Simulation summary

When Ta3NbW2C3 (P3m1) (P3m1 order with 25% unlike pairs) is calculated with HSEsol (remark: doubtful: it includes the strain energy of another functional's geometry), the energy relative to the P3m1 order with 0% unlike pairs is -16.64 meV/atom.